* Si5Ge3Sn2 (Cm): PET-OMAD-S (machine-learned potential) cell volume per atom 23.3 Å^3/atom
* AlB2-type scandium diboride, Sc-site Ru, 1 in 8: r2SCAN meta-GGA substitution energy 1.24 eV
* monoclinic Cu$_7$Al$_3$(100) slab (C2/m, no. 12), 6.4 Å film: DFT (PBEsol) surface energy 1.78 J/m2
* CsVMo2O8 (P-3): r²SCAN0 calculated HOMO-LUMO energy gap ΔE$_{HL}$ 2.731 eV, largest on-site spin moment 1.813 Bohr magnetons